Computed values

## Al4PAs3 in Cm
DFT (PBE) results
lowest zone-center optical phonon frequency (negative if imaginary): 77.23 1/cm

## tetragonal Hf2 K1 La1 O6 in I-42m
SevenNet-l3i5 (machine-learned potential) results
lowest zone-center optical phonon frequency (negative if imaginary): -90.09 1/cm

## tetragonal AISe (AgInSe2) in P4/nmm
PET-MAD-S 1.6 (machine-learned potential) results
lowest zone-center optical phonon frequency (negative if imaginary): 21.75 1/cm

## trigonal magnesium silicon arsenide (MgSiAs2) in P3m1
DFT (PBEsol) results
lowest zone-center optical phonon frequency (negative if imaginary): 42.15 1/cm

## InGaSe2 in P-3m1
PET-OMat-S+D3(BJ) (machine-learned potential) results
lowest zone-center optical phonon frequency (negative if imaginary): 17.74 1/cm

## In4GaAs5 in R3m
SevenNet-l3i5 (machine-learned potential) results
lowest zone-center optical phonon frequency (negative if imaginary): 32.01 1/cm

## Fe2CoNi2 in I4/mmm
EAM (force field) results
lowest zone-center optical phonon frequency (negative if imaginary): 123.8 1/cm

## tetragonal C1 Mo2 N1 Ta2 in I-4m2
SevenNet-l3i5 (machine-learned potential) results
lowest zone-center optical phonon frequency (negative if imaginary): 97.22 1/cm

## Ta3V2C5 in Immm
PET-MAD-S 1.6 (machine-learned potential) results
lowest zone-center optical phonon frequency (negative if imaginary): 79.88 1/cm

## orthorhombic Sc1 Si2 V1 in Pmc21
PET-OMat-S (machine-learned potential) results
lowest zone-center optical phonon frequency (negative if imaginary): 140.5 1/cm

## Fe3Co2Ni in P-3m1
MEAM (force field) results
lowest zone-center optical phonon frequency (negative if imaginary): 149.9 1/cm

## rhombohedral Cs1 F2 Na1 in R-3m
DFT (PBE) results
lowest zone-center optical phonon frequency (negative if imaginary): 67.05 1/cm
relative permittivity εr (electronic contribution, averaged over directions): 2.235
long-wavelength refractive index n∞ averaged over polarisation directions: 1.495
optical birefringence (extraordinary minus ordinary): -0.026